We ran vdW-DF-cx on GeGaBiSe in P3m1, No. 156 and found that its theoretical bandgap is 0.34 eV.
When HfZrTiSe6 in Cm, No. 8 is calculated with HSE06+D3, the theoretical bandgap is 0.64 eV.